Simulation summary

r2SCAN+rVV10 run on ilmenite-type LiAsO3 [R-3] finished: bulk modulus = 112 GPa
r2SCAN+rVV10 run on CdIn10GeTe13Se5 [P1] finished: bulk modulus = 24 GPa
r²SCAN run on Mg2CdZn2S5 [Pm] finished: bulk modulus = 66 GPa
r²SCAN run on monoclinic Li3Ag2AuGa6O12 [C2/m, No. 12] finished: bulk modulus = 149 GPa